CrAsO4 in I41md (element: Li) was studied in r2SCAN+rVV10, where its mean binding energy of lithium in the interstices equals 2.05 eV per atom, its average open-circuit voltage (OCV) for Li insertion equals 2.05 V, its volumetric strain ΔV/V_0 due to filling with Li equals 48.4 %, its incorporated Li content x (atoms/f.u.) equals 2 and its energy above competing phases after full Li insertion equals 246 meV atom⁻¹.
AlCrVO7 in P-1 (element: Li) was studied in r2SCAN, where its mean binding energy of lithium in the interstices equals 3.05 eV per atom, its average open-circuit voltage (OCV) for Li insertion equals 3.05 V, its volumetric strain ΔV/V_0 due to filling with Li equals -0.5 %, its incorporated Li content x (atoms/f.u.) equals 1 and its energy above competing phases after full Li insertion equals 70 meV atom⁻¹.
Within r2SCAN+U, monoclinic chromium dioxide in C2/m, no. 12 (element: Li) is found to have a mean binding energy of lithium in the interstices of 3.88 eV per atom, an average open-circuit voltage (OCV) for Li insertion of 3.88 V, a volumetric strain ΔV/V_0 due to filling with Li of 5.3 %, an energy above competing phases after full Li insertion of 18 meV atom⁻¹ and an average Li intercalation voltage of 3.88 V.
orthorhombic Cr₅O₁₂ in Pbcn, no. 60 (element: Li) was studied in r2SCAN+U, where its mean binding energy of lithium in the interstices equals 3.07 eV per atom, its average open-circuit voltage (OCV) for Li insertion equals 3.07 V, its volumetric strain ΔV/V_0 due to filling with Li equals -0.7 %, its incorporated Li content x (atoms/f.u.) equals 0.25 and its energy above competing phases after full Li insertion equals 17 meV atom⁻¹.